LaRh0.5Lu0.5O3 (Pnma), statistically disordered mixed crystal by r2SCAN -> average Lu–O bond length 2.18 angstrom, average Rh–O bond length 2.08 angstrom